Formula & Space group & System & Functional & Result \\
\hline
Mo2WAl & P4/mmm, No. 123 & - & optPBE-vdW & elastic stiffness constant C13 181.7 GPa; elastic stiffness constant C33 306.7 GPa; elastic stiffness constant C44 81.79 GPa; Poisson's ratio (Hill) 0.345; longitudinal wave velocity of the polycrystalline aggregate 5.471 km/s; polycrystalline transverse sound velocity 2.660 km/s \\
ordered PbS0.25Se0.25Te0.5 & Imma, No. 74 & Imma configuration, 62% heteroatomic pairs & PET-OMat-S (machine-learned potential) & V/N 32.1 Å^3/atom \\